First-principles data

formula	space group	method	result
Mg(OH)2/MoxW1−xS2 (x = 0.5) van der Waals heterostructure	-	r2SCAN+rVV10 with HSE06 band edges	electron barrier from the lower sheet into the upper 3.01 eV
PtSTe/WTeS van der Waals heterostructure	-	r2SCAN+rVV10 with HSE06 band edges	electron barrier from the lower sheet into the upper 0.523 eV
NaInS2(10-14) (R-3m) on a CoAsS(100) (Pca2_1) substrate, lattice match 2	-	r2SCAN+rVV10 with HSE06 band edges	valence offset (film less substrate) -0.820 eV; conduction offset (film less substrate) 0.200 eV
P63/mmc Zr(0001) on Cmce Ga(100)	-	r2SCAN+rVV10	work of separation 3.16 J/m²; shortest distance across 2.73 Å; contact potential -0.179 eV
YSi2(10-10) (P6/mmm)/Mo3B2(100) (P4/mbm) junction	-	r2SCAN+rVV10	work of separation 4.18 J/m²; shortest distance across 2.05 Å; contact potential 0.695 eV
GaAs(110) (F-43m) on a LuN(100) (Fm-3m) substrate	-	r2SCAN+rVV10 with HSE06 band edges	valence offset (film less substrate) -0.815 eV; conduction offset (film less substrate) -0.573 eV
tetragonal Al2Au2Nd (100) surface	P4/nmm	r2SCAN	surface energy 1.4 J/m²
ZnTe/MgTe heterostructure on a (001) MgSe0.3125Te0.6875 substrate	-	HSE06 + SOC	electron barrier from the first layer into the second 0.461 eV; hole barrier from the first layer into the second 0.829 eV; calculated first layer's gap 1.73 eV; calculated second layer's gap 3.02 eV